First-principles data

crystal, space group, system, functional, remark, result, expt.
Al3Ga2P3Se3, Pmm2, -, rSCAN, -, energy of mixing from Ga5P3Se3 and Al5P3Se3 in the Pmm2 structure -7.261 meV/atom, -
CaAg4P2, Cmmm, at 10 GPa, DFT-LDA, -, calculated band gap 0.00 eV, -
VMoSi4, C2/m, -, PET-OMat-S (machine-learned potential), -, shear modulus (Hill average) 144.5 GPa; Young's modulus (Hill average) 344.2 GPa; Poisson's ratio (Hill average) 0.191; longitudinal speed of sound in a polycrystal 8.354 km/s; transverse speed of sound in a polycrystal 5.162 km/s; elastic Debye temperature 716.7 K, -
MnCo2Al, Fm-3m, +1.6% biaxial strain in the (001) plane, r2SCAN-L, -, net magnetic moment 1.01 μB per atom, unstrained MnCo2Al (Fm-3m): saturation moment per atom 1 μB
Al3PSb2, I-4m2, at 6 GPa, PET-OMat-S (machine-learned potential), -, volume 24.6 Å³ per atom, -
AgTaCl6, R-3, "+1.5% biaxial strain in the (0001) plane, other dimensions held", r2SCAN meta-GGA, without LO-TO splitting, highest zone-center phonon frequency 374 cm⁻¹, -
Ta5Zr, Cmmm, on the lattice of Ta5Nb, DFT (PBEsol), without LO-TO splitting, highest zone-center phonon frequency 191 cm⁻¹, -
chalcopyrite CuAlS2, -, -, M08-SO, -, calculated band gap 5.40 eV, "band gap 3.49 eV (chalcopyrite, 300 K, direct, electroreflectance)"
In4N3P, Cm, -, DFT (PBEsol), without LO-TO splitting, highest zone-center phonon frequency 507 cm⁻¹, -
Sr2TeI2, R-3m, -, rVV10, -, mean electron effective mass 0.59 electron masses, -
BeZnGe2As4, I-4, +4.5% shear strain between [100] and [001], HSE06 hybrid DFT, without LO-TO splitting, highest zone-center phonon frequency 526 cm⁻¹, -
CaCuF6, R-3, +1.6% biaxial strain in the (0001) plane, r2SCAN+D3(BJ)-ATM, -, volume 12.9 Å³ per atom, -
Cu3NbS3Se, R3m, -, r2SCAN meta-GGA, -, lowest optical phonon at the zone centre (negative if imaginary) 84.64 cm⁻¹; mean lattice thermal conductivity at 300 K 4.696 W/(m K); lattice thermal conductivity across the c axis at 300 K 4.483 W/(m K); lattice thermal conductivity along the c axis at 300 K 5.123 W/(m K); mean lattice thermal conductivity at 300 K with a single isotope of each element 4.737 W/(m K), -
In2Al2As3Sb, R3m, "+3% uniaxial strain along [1-100], other dimensions held", SG4, -, lowest optical phonon at the zone centre (negative if imaginary) 27.98 cm⁻¹, -
Mg4ZnCdO6, C2/m, -, OFR2, -, volume 10.0 Å³ per atom, -
Ga3P2As, C222, on the lattice of In3P2As, HISS, -, calculated band gap 0.59 eV, -